PBEsol ΔSCF on r2SCAN+rVV10 geometries predicts that a surface Ru atom (bonded to 9 Ru, and to C of the adsorbate; 0.1 Å above the adsorbate-free surface's top heavy atom; one of 2 alike) beside the adsorbed product of the step W(CO)5* → W(CO)4* + CO* (earlier: W(CO)6 dissociates at its bond to CO) on bare Ru(0001) (coverage 0.99 per nm²) (remark: its lab check passed, but had no case like this; the product may have lower forms) has a Ru 3d5/2 core-level binding energy (CLBE, Fermi-level reference, aligned to one measured peak) of 279.85 eV and a XPS chemical shift of Ru 3d5/2 from the substrate component of -0.14 eV.